First-principles data

| Crystal | Space group | Theory | Energy of mixing ΔE_mix (reference states: Ba₂SrIn₂As₄ and Ba₂SrIn₂P₄, both in space group C2/m) [meV atom⁻¹] |
|---|---|---|---|
| As₂Ba₂In₂P₂Sr | Cm, monoclinic | SOGGA | 4.230 |